Calculated properties

1. AlAu4Pd (0 1 0) surface (space group Amm2), 8.0 Å thick: N12 DOS within ~0.2 eV of EF 0.425 states/eV per atom
2. Nb2TaSi6 (0 0 1) surface (space group C222), 6.6 Å thick: MS-B86bl DOS within ~0.2 eV of EF 0.813 states/eV per atom
3. MoScC2 (11-20) surface (space group P63/mmc), 6.2 Å thick: HSE06 DOS within ~0.2 eV of EF 0.377 states/eV per atom
4. Ta3Hf2Si4 (0 1 0) surface (space group P21/c), 10.2 Å thick: v2-sregTM (remark: doubtful: the average over energy may be far from the value at the Fermi level itself, and can even change the other way) DOS within ~0.2 eV of EF 0.480 states/eV per atom
5. Ti2ZrC3 (1 1 0) surface (space group I4/mmm), 8.9 Å thick: HISS DOS within ~0.2 eV of EF 0.103 states/eV per atom
6. TaNbCo (space group Fmmm), (110) surface, 6.4 Å film: r²SCAN+rVV10 DOS within ~0.2 eV of EF 1.054 states/eV per atom
7. SnAu2Sb2 (11-20) surface (space group R-3m), 8.2 Å thick: PBEsol (remark: doubtful) DOS within ~0.2 eV of EF 0.420 states/eV per atom
8. ZnLi2Si (0001) surface (space group P63/mmc), 8.1 Å thick: r²SCAN+D3(BJ) DOS within ~0.2 eV of EF 0.097 states/eV per atom
9. PtRh4Mg5 (space group P4/mmm): HSE06 DOS within ~0.2 eV of EF 0.320 states/eV per atom
10. MgCu2 (space group P63/mmc), (10-10) surface, 4.3 Å film: PBEsol (remark: doubtful) DOS within ~0.2 eV of EF 0.391 states/eV per atom
11. AgIr2Mg6 (space group P-3m1): optB86b-vdW DOS within ~0.2 eV of EF 0.430 states/eV per atom
12. Ni2Ru2Mo (1 1 0) surface (space group I4mm), 5.5 Å thick: v2-sregTM DOS within ~0.2 eV of EF 1.265 states/eV per atom